DFT results

Crystal  Space group  System  Functional  Remark  Result
rutile GeO2  P4_2/mnm, #136  Ge vacancy defect, charge -2, spin 1, about Ci symmetry, nucleus: O with 2 Ge at 1.90 Å, with the most spin, mean of 2 alike  DD-PBE0 on HSE06 geometries  the sign means little, as η is near 1  quadrupolar coupling constant χ of oxygen-17 -13.4 MHz
reaction Mo((CH3)3CN)2Cl* → Mo((CH3)3CN)Cl* + (CH3)3CN* on Mo(110)  -  -  optB88-vdW//rev-vdW-DF2  this method puts whole depositions too far uphill  reaction energy at infinite separation of the adsorbed species -1.08 eV
the reaction CH2C(CH)O* → CH2CCH* + O* on Si-terminated NiSi2(111)  -  -  rev-vdW-DF2  not checked against measurements  reaction energy at infinite separation of the adsorbed species 0.43 eV
gaseous SnH(NCMe)  -  name: (acetonitrile)hydridotin  ωB97M-V//ωB97X-D3(BJ)  not checked against measurements  AIE 5.81 eV
clean RuAl(110) slab  -  C atom (in C2H6N; bonded to 3 H and N) of reacted Sn(NMe2)4 (split into C6H18N3Sn (on Al and Ru) and C2H6N (on Al and Ru)), surface coverage 1.00 nm⁻²  r2SCAN+rVV10  other products may be lower  smallest bonded C–H distance 1.09 Å; longest C–H bond length 1.10 Å; internuclear distance of the carbon-nitrogen bond 1.47 Å; vertical offset Δz from the highest non-H atom of the pre-adsorption surface 2.8 Å
amorphous InGaZnO4  -  In atom (neighbours O at 1.99, 2.04, 2.06 and 2.14 Å; nearest metal Zn at 3.09 Å; 2.47 Å from the defect) at an O vacancy (charge +2; the missing O was bonded to 2 In and 1 Ga; nearest metals In at 2.3 Å, In at 2.5 Å, Ga at 3.0 Å, In at 3.2 Å and Ga at 3.4 Å)  r2SCAN meta-GGA  not checked against measurements; a learned potential made the glass; without the cell's charged background, about 0.2 eV higher per unit of positive charge; with the core hole its sign may differ  initial-state In 1s core-level shift (CLS) from the mean In binding energy in the defect-free film 0.67 eV; In 1s binding energy shift in the initial-state approximation, relative to the same atom without the defect 0.80 eV
isolated Ag atom on substrate-free 1H-MoS2 single layer with two side-by-side through-thickness S divacancies  -  -  rev-vdW-DF2 on r2SCAN+rVV10 geometries  not checked against measurements  Eb for penetration through the sheet, from the landing site 3.02 eV
a free-standing (101) film of 8 cation layers cut from polar orthorhombic (Pca21) ZrO2  -  polar axis c, with 4 H2O taken up on each face per 37 Å² cell  r2SCAN on r2SCAN+rVV10 geometries  not checked against measurements; includes the effect of the field from its faces' net charge; it may have no barrier to the lower form; only metastable  slab energy in excess of the bulk crystal and free H2O at 0 K, divided by the total area of both surfaces -0.342 J/m2; formation energy relative to monoclinic P21/c bulk and gas-phase H2O at 0 K -49.0 meV per cation
AlN (wurtzite), La content 25% of all cation sites, La in alternate (0001) layers only  -  Al36La12N48 supercell, cell shape and volume relaxed to zero stress  r2SCAN+rVV10  the same calculation in HSE06 missed its lab check  theoretical E_gap (counting any defect levels) 1.95 eV
amorphous In-Ga-Zn oxide (In:Ga:Zn = 1:3:6)  -  O atom (bonded to 1 Ga and 2 Zn at 1.79 to 1.97 Å) (the lower in coupling of 2 such), defect-free, quenched sample 2  LAK on r2SCAN geometries  such values missed their lab check; a learned potential made the glass  NQCC C_Q for ¹⁷O -4.83 MHz
gaseous CF3C≡CF  -  name: tetrafluoropropyne  PBE0-D3(BJ)//ωB97X-D3(BJ)  not checked against measurements  vertical electron detachment energy of the anion 2.68 eV
fluorine incorporated in place of oxygen in an amorphous oxide of In, Ga and Zn in the atomic ratio 2:1:1  -  O site with Ga–O = 1.87 Å and In–O = 2.10, 2.25 Å before defect formation  HISS  a learned potential made the glass; not checked against measurements; one site in one model  incorporation energy of ½F2 into the O vacancy (initial charge 0, final charge +1, Fermi energy at the CBM, negative if exothermic) -4.78 eV; incorporation energy of ½F2 into the O vacancy (initial charge +2, final charge +1, Fermi energy at the CBM, negative if exothermic) -5.08 eV
reaction Al(N(CH3)2)2(CH3)* → Al(N(CH3)2)2* + CH3* on Al-terminated Al3Ta(110)  -  -  rev-vdW-DF2  this method puts whole depositions too far uphill  reaction energy at infinite separation of the adsorbed species 0.63 eV
Al/F co-substituted polar orthorhombic Hf0.5Zr0.5O2, Al at 3.12% of the cation sublattice and F at 1.56% of the anion sublattice  -  all stresses relaxed to zero, one SQS model Zr16Hf15AlO63F, homogeneous (not domain-wall) switching with polar and spacer layers swapped  r2SCAN+rVV10  this method missed its lab check; another path to the same state is lower; real films switch at far lower fields  intrinsic coercive field from max. dE/dP along the path, forward switching 15.5 MV/cm; backward intrinsic coercive field (maximum-slope estimate from the switching path) 13.3 MV/cm
amorphous SiO2 with 4.1 OH/nm²  -  reaction O-[C3H9Si]* + SiH2(NEt2)2 → O-SiH2(NEt2)* + [C3H9Si]NEt2 (SiH2(NEt2)2 = bis(diethylamino)silane) at a full inhibitor layer of (dimethylamino)trimethylsilane (bound by SiMe3(NMe2) + H* → SiC3H9* + C2H7N; 2.8 per nm²), less one molecule per cell,, at a gas pressure of 10 Pa, in a 1.45 nm² simulation cell  transition-state theory on r2SCAN+rVV10  not checked against measurements; from a constrained structure, not a true saddle; one patch of a glass that a learned potential made; the slab has a lower form; with estimated vibrations  log₁₀ of the Arrhenius prefactor for the surface reaction starting from the adsorbed state, in s⁻¹, at 250 °C 11.2; decadic logarithm of the rate coefficient in s⁻¹ for reaction out of the adsorbed state at 250 °C -9.3
gas-phase ion-pair formation e⁻ + Ge(NHMe)4 → Ge(NHMe)3⁻ + NHMe⁺ (rearranged) + e⁻  -  -  PBE0-D3(BJ)//ωB97X-D3(BJ)  not checked against measurements  thermochemical threshold Eth(0 K) 7.85 eV